DFT results

Compound, System, Theory, Result
wurtzite GaN with Y on 8.33% of the cation sites, "(0001) film at 0% biaxial strain, one quasi-random Ga44Y4N48 cell", r2SCAN+rVV10, mean net Bader charge of Ga 1.65 e; mean net Bader charge of Y 2.00 e; mean net Bader charge of N -1.68 e
tetragonal (P42/nmc) Hf0.5Zr0.5O2 with Ga on 12.5% of the cation sites and Ta on 12.5% of the cation sites, "stress-free, one quasi-random Hf12Zr12Ga4Ta4O64 cell", r2SCAN+rVV10, mean net Bader charge of Ga 2.01 e; mean net Bader charge of Hf 2.73 e; mean net Bader charge of Zr 2.69 e; mean net Bader charge of Ta 3.03 e; mean net Bader charge of O -1.33 e
rock salt GaN with Ge on 18.8% of the cation sites and compensating vacancies on 6.25% of the cation sites, "stress-free, one quasi-random Ga36Ge9N48 cell", r2SCAN+rVV10, mean net Bader charge of Ga 1.76 e; mean net Bader charge of Ge 2.13 e; mean net Bader charge of N -1.72 e
"GaN in the flat-layer P6_3/mmc-type hexagonal structure (planarity imposed), 8.33% of cation sites occupied by La", "epitaxially strained to the (0001) plane of the wurtzite phase at +2% biaxial strain, single Ga44La4N48 SQS", r2SCAN+rVV10, mean net Bader charge of Ga 1.67 e; mean net Bader charge of La 1.85 e; mean net Bader charge of N -1.69 e
rock salt GaN with Ca on 8.33% of the cation sites and Zr on 8.33% of the cation sites, "stress-free, one quasi-random Ga40Ca4Zr4N48 cell", r2SCAN+rVV10, mean net Bader charge of Ga 1.67 e; mean net Bader charge of Zr 2.38 e; mean net Bader charge of Ca 1.46 e; mean net Bader charge of N -1.71 e
layered hexagonal (held flat) GaN with Mg on 16.7% of the cation sites and Zr on 16.7% of the cation sites, "stress-free, one quasi-random Ga32Mg8Zr8N48 cell", r2SCAN+rVV10, mean net Bader charge of Ga 1.68 e; mean net Bader charge of Mg 1.71 e; mean net Bader charge of Zr 2.32 e; mean net Bader charge of N -1.79 e
wurtzite-structure Ga0.75Sc0.25N with 4.17% of its cation sites occupied by Gd, "stress-free, Ga34Sc12Gd2N48 SQS supercell, one configuration", r2SCAN+rVV10, mean net Bader charge of Ga 1.64 e; mean net Bader charge of Sc 1.89 e; mean net Bader charge of Gd 1.89 e; mean net Bader charge of N -1.71 e
layered hexagonal (held flat) GaN with compensating vacancies on 2.08% of the cation sites and compensating vacancies on 2.08% of the N sites, "Ga47N47 supercell, cell shape and volume relaxed to zero stress", r2SCAN+rVV10, mean net Bader charge of Ga 1.70 e; mean net Bader charge of N -1.70 e
zinc blende Ga0.75Sc0.25N with O on 6.25% of the anion sites and compensating vacancies on 2.08% of the cation sites, "stress-free, Ga35Sc12N45O3 SQS supercell, one configuration", r2SCAN+rVV10, mean net Bader charge of Ga 1.64 e; mean net Bader charge of Sc 1.89 e; mean net Bader charge of N -1.69 e; mean net Bader charge of O -1.34 e
rocksalt-structured GaN with 4.17% of its cation sites taken by Ca and 4.17% by Ti, "stress-free, Ga44Ca2Ti2N48 SQS supercell, one configuration", r2SCAN+rVV10, mean net Bader charge of Ga 1.74 e; mean net Bader charge of Ti 2.12 e; mean net Bader charge of Ca 1.42 e; mean net Bader charge of N -1.75 e
wurtzite AlN with Ga on 83.3% of the cation sites, "stress-free, one quasi-random Ga40Al8N48 cell", r2SCAN+rVV10, mean net Bader charge of Ga 1.67 e; mean net Bader charge of Al 2.50 e; mean net Bader charge of N -1.80 e
"GaN in the flat-layer P6_3/mmc-type hexagonal structure (planarity imposed), 8.33% of cation sites occupied by Gd", "stress-free, Ga44Gd4N48 SQS supercell, one configuration", r2SCAN+rVV10, mean net Bader charge of Ga 1.68 e; mean net Bader charge of Gd 1.91 e; mean net Bader charge of N -1.70 e
"Ga:Hf0.5Zr0.5O2 in the antipolar Pbca phase, 6.25 cation% Ga, with compensating V_O on 1.56% of O sites", "stress-free, Hf15Zr15Ga2O63 SQS supercell, one configuration", r2SCAN+rVV10, mean net Bader charge of Ga 2.00 e; mean net Bader charge of Hf 2.73 e; mean net Bader charge of Zr 2.68 e; mean net Bader charge of O -1.35 e
cubic rocksalt (B1) GaN with 25% lutetium substitution on the cation sublattice, "stress-free, Ga36Lu12N48 SQS supercell, one configuration", r2SCAN+rVV10, mean net Bader charge of Ga 1.68 e; mean net Bader charge of Lu 1.99 e; mean net Bader charge of N -1.76 e
"GaN in the flat-layer P6_3/mmc-type hexagonal structure (planarity imposed), 4.17% of cation sites occupied by Gd", "stress-free, Ga46Gd2N48 SQS supercell, one configuration", r2SCAN+rVV10, mean net Bader charge of Ga 1.70 e; mean net Bader charge of Gd 1.90 e; mean net Bader charge of N -1.71 e
non-polar orthorhombic (Pbcn) Hf0.5Zr0.5O2 with Ga on 6.25% of the cation sites and Ta on 6.25% of the cation sites, "stress-free, one quasi-random Hf14Zr14Ga2Ta2O64 cell", r2SCAN+rVV10, mean net Bader charge of Ga 2.04 e; mean net Bader charge of Hf 2.73 e; mean net Bader charge of Zr 2.70 e; mean net Bader charge of Ta 3.05 e; mean net Bader charge of O -1.35 e
layered hexagonal (held flat) GaN with Sc on 12.5% of the cation sites, "stress-free, one quasi-random Ga42Sc6N48 cell", r2SCAN+rVV10, mean net Bader charge of Ga 1.70 e; mean net Bader charge of Sc 1.90 e; mean net Bader charge of N -1.72 e
"GaN in the flat-layer P6_3/mmc-type hexagonal structure (planarity imposed), 16.7% of cation sites occupied by Lu", "stress-free, Ga40Lu8N48 SQS supercell, one configuration", r2SCAN+rVV10, mean net Bader charge of Ga 1.68 e; mean net Bader charge of Lu 1.96 e; mean net Bader charge of N -1.72 e
"ZrO2:Ga,F (P21/c monoclinic) with 6.25% cation-site Ga and 3.12% anion-site F", "stress-free, Zr30Ga2O62F2 SQS supercell, one configuration", r2SCAN+rVV10, mean net Bader charge of Ga 2.03 e; mean net Bader charge of Zr 2.68 e; mean net Bader charge of O -1.34 e; mean net Bader charge of F -0.80 e
wurtzite GaN with As on 8.33% of the anion sites, "stress-free, Ga48N44As4 cell", r2SCAN+rVV10, mean net Bader charge of Ga 1.60 e; mean net Bader charge of N -1.64 e; mean net Bader charge of As -1.05 e
layered hexagonal (held flat) GaN with Li on 2.08% of the cation sites and Zr on 4.17% of the cation sites, "stress-free, one quasi-random Ga45Zr2LiN48 cell", r2SCAN+rVV10, mean net Bader charge of Ga 1.70 e; mean net Bader charge of Zr 2.33 e; mean net Bader charge of Li 0.88 e; mean net Bader charge of N -1.71 e
Be-doped rocksalt GaN with 6.25% cation substitution and charge-compensating vacancies on 2.08% of the nitrogen sites, "stress-free, Ga45Be3N47 SQS supercell, one configuration", r2SCAN+rVV10, mean net Bader charge of Ga 1.75 e; mean net Bader charge of Be 1.73 e; mean net Bader charge of N -1.78 e
Sr-Si co-doped wurtzite GaN with 8.33% Sr and 8.33% Si on the cation sites, "stress-free, Ga40Sr4Si4N48 SQS supercell, one configuration", r2SCAN+rVV10, mean net Bader charge of Ga 1.65 e; mean net Bader charge of Sr 1.44 e; mean net Bader charge of Si 3.12 e; mean net Bader charge of N -1.75 e
wurtzite GaN with Sc on 4.17% of the cation sites, "stress-free, one quasi-random Ga46Sc2N48 cell", r2SCAN+rVV10, mean net Bader charge of Ga 1.67 e; mean net Bader charge of Sc 1.90 e; mean net Bader charge of N -1.67 e